DFT results

At the r²SCAN+rVV10 level, YLuTa$_{2}$N$_{4}$ in #164 (superlattice, 1/1 stacking) shows a calculated band gap of 0.00 eV. At the r²SCAN level, Ba$_{2}$Pt$_{2}$InSnGe$_{4}$ in #99 (superlattice, 1/1 stacking) shows a calculated band gap of 0.00 eV. At the LAK level, In$_{2}$S in #166 (remark: doubtful: it includes the strain energy of another functional's geometry) shows a heat of formation of -0.42 eV per atom. According to GGA-PBEsol, In$_{3}$GaSe$_{2}$S$_{2}$ in #6 has an average distance from Se to its 3 nearest neighbors of 2.609 Å. According to AM05, Li$_{2}$LaYCu$_{4}$P$_{4}$ in #164 (superlattice, 1/1 stacking) has a DOS within ~0.4 eV of E$_{F}$ of 0.102 states/eV per atom. At the GGA-PBEsol level, Fe2Ni5Pd5 in Pmmm (1 + 1 superlattice) shows a net magnetic moment μ of 0.93 μ_B/atom. At the PET-OMat-S (machine-learned potential) level, TaCoNiAl in #216 (superlattice, 1/1 stacking) shows a cell volume per atom of 13.2 A^3/atom. At the GW (G0W0 from r²SCAN) level, SrCaO2 in R-3m (1 + 1 superlattice) shows a calculated band gap of 5.41 eV. According to PET-OMAD-S (machine-learned potential), Zr$_{2}$Ir$_{4}$SnSi in #38 (superlattice, 1/1 stacking) has a bulk modulus K of 198 GPa. According to SOGGA, Na$_{2}$SrSeS in #164 (superlattice, 4/4 stacking) has a hole effective mass (harmonic mean over directions) of 0.765 mₑ. According to rSCAN, VPdPt in #47 (superlattice, 1/1 stacking) (remark: doubtful: it includes the strain energy of another functional's geometry) has a heat of formation of -0.45 eV per atom. At the HSE level, CoPdNi2 in R-3m (remark: doubtful: the cell isn't fully relaxed) shows a heat of formation of -0.09 eV per atom. According to HSE, MgZnS2 in P3m1 (1 + 1 superlattice) has a cell volume per atom of 21.3 A^3/atom. According to GGA-PBEsol, Pb$_{3}$S$_{2}$I$_{2}$ in #12 has a heat of formation of -0.65 eV per atom. According to SevenNet-l3i5 (machine-learned potential), VCr2 in Fd-3m has a cell volume per atom of 12.4 A^3/atom. According to MACE-MPA-0 (machine-learned potential), Si$_{2}$SnGe in #115 (superlattice, 1/1 stacking) has a bulk modulus K of 70 GPa.